DFT results

| Compound | Case | Functional | Remark | Result |
|---|---|---|---|---|
| methylated amorphous SiO2 with 2.8 Si-CH3/nm² and 1.4 OH/nm² (model of SiOCH) | tris(acetylacetonato)iridium adsorbed on a full inhibitor layer of (dimethylamino)trimethylsilane (bound by SiMe3(NMe2) + H* → SiC3H9* + C2H7N; 0.7 per nm²), 10 Pa gas pressure, 1.45 nm² cell | transition-state theory on HSE06-D3(BJ)//r²SCAN+rVV10 | not checked against measurements; crowded by its periodic images; one patch of a glass that a learned potential made; the slab may have a lower form; with estimated vibrations | lg θ_eq for molecular adsorption at 250 °C, with no reactions considered -4.8 |
| a-Ga-Zn-O (Ga:Zn = 5:1) containing an H_i defect | charge -1, H coordinated to Ga at 1.56 Å, nearest-neighbour O of H at 2.43 Å | r2SCAN | a learned potential made the glass; this method's wavenumbers just missed their lab check | largest harmonic wavenumber of the hydrogen vibrations 1919 1/cm; net atomic charge of H from Bader analysis -0.37 e |